First-principles data

crystal & space group & case & method & remark & result \\
\hline
monoclinic HfO$_2$ & No. 14 & O self-interstitial neighboring the O self-interstitial, charge +1, at a 3-fold site of O, C1 symmetry, local vibrational mode: the highest of 2 & PBEsol at r2SCAN's lattice & its lab check passed, but had no case like this & harmonic wavenumber ν̃ 917 cm⁻¹ \\
a-SiO$_2$ with OSi(CH3)3 and OH surface densities of 2.1 and 2.1 nm⁻² & - & band of the antisymmetric deformation of CH3 bonded to Si (18 modes per cell), 1.5 nm² supercell & r2SCAN+rVV10 & such values missed their lab check in r2SCAN+rVV10; one small patch, and a learned potential made the glass & harmonic freq. (intensity-weighted avg.) 1448 cm⁻¹; harmonic frequency ω of the deuterated analog (D for H) 1045 cm⁻¹ \\
otherwise hydrogen-terminated Si(110) surface & - & band of the Si-H stretch of SiH bonded to three Si (2 modes per cell) at the reacting site before the step SiH3Cl(g) → SiH3* + Cl* (at two bonded surface atoms (bare Si and bare Si)), 1.3 nm² supercell & r2SCAN+rVV10 & - & harmonic freq. (intensity-weighted avg.) 2145 cm⁻¹; Morse-corrected vibrational frequency 2064 cm⁻¹; harmonic frequency ω of the deuterated analog (D for H) 1542 cm⁻¹ \\
4H-SiC & P63mc & C on Si's site next to Ti on Si's site, 4H polytype, charge 0, C1 symmetry, local vibrational mode: the highest of 5 found about its light atoms, mostly of atoms other than the defect's C, in a phonon gap & r2SCAN & its lab check passed, but had no case like this; the defect has a further local mode, which wasn't calculated & harmonic wavenumber ν̃ 713 cm⁻¹; harmonic LVM frequency (defect carbon as ¹³C instead of ¹²C) 711 cm⁻¹; harmonic frequency with one ¹²C atom 1.66 Å from the defect's C replaced by ¹³C 705 cm⁻¹ \\
m-O$_2$Zr & - & Al atom occupying a Zr lattice site neighboring the H interstitial, charge -2, C1 symmetry, local vibrational mode: the 2nd highest of 3 & r2SCAN & - & harmonic wavenumber ν̃ 1339 cm⁻¹; harmonic vibrational frequency (72-site supercell, single k-point) 1344 cm⁻¹; ω$_{harm}$ (defect H → D) 966 cm⁻¹; ¹⁸O-labelled mode wavenumber in the harmonic approximation (label replacing one ¹⁶O at 1.88 Å from the Al of the defect) 1337 cm⁻¹ \\
Ge(100)-(2×1), with one H on each dimer atom & - & band of the C-H stretch of CH2 bonded to C and N (the higher in wavenumber of 2 such; one mode per cell) at the reacting site after the step Ge-H* + Hf(NEtMe)4 → Ge-Hf(NEtMe)3* + HNEtMe, 1.3 nm² cell & PBEsol & the product may have lower forms & band position (harmonic approximation) 2969 cm⁻¹ \\
wurtzite AlN & - & H interstitial neighboring the H interstitial, charge 0, C3v symmetry, local vibrational mode: the 3rd highest of 3, mainly a rattling of the whole H2 molecule & r2SCAN & - & harmonic wavenumber ν̃ 975 cm⁻¹ \\
α-Al2O3 & R-3c & Ge on Al's site next to interstitial H, charge -2, C3 symmetry, local vibrational mode: the 2nd highest of 2, a bend or wag of H across its bonds to Ge and Al, 2-fold degenerate & HSE06 at r2SCAN's lattice & - & harmonic wavenumber ν̃ 1188 cm⁻¹ \\
gaseous SeS2⁺ & - & doublet, rearranged, cation of: selenium disulfide & ωB97X-D3(BJ) & - & harmonic vibrational frequency of mode 1 of 3 (ascending order) 278 cm⁻¹; harmonic vibrational frequency of mode 2 of 3 (ascending order) 422 cm⁻¹; harmonic vibrational frequency of mode 3 of 3 (ascending order) 699 cm⁻¹ \\
bixbyite In2O3 & Ia-3 & Zr on In's site next to interstitial O, charge +1, C1 symmetry, local vibrational mode: the highest of 2, mainly a stretch of O-O & RPBE at r2SCAN's lattice & its lab check passed, but had no case like this & harmonic wavenumber ν̃ 886 cm⁻¹ \\
(0001)-oriented β-Si$_3$N$_4$ with 6.0 NH$_2$ and 6.0 NH surface species per nm² & - & gain peak (mostly the symmetric N-H stretch of weakly hydrogen-bonded NH2 bonded to Si) in the infrared difference spectrum (after less before, reacting groups only, field normal to the surface, 20 cm-1 line width) of the step N-H* + SiMe3Cl → N-SiMe2Cl* + CH4, 1.5 nm² supercell & r2SCAN+rVV10 & such values missed their lab check in r2SCAN+rVV10; the product may have lower forms & band position (harmonic approximation) 3491 cm⁻¹ \\